DFT results

Sr2TaNbN2O4 (P4bm) | MS1 (remark: doubtful: it includes the strain energy of another functional's geometry) | energy per atom referenced to the I4 atomic arrangement: 0.103 meV per atom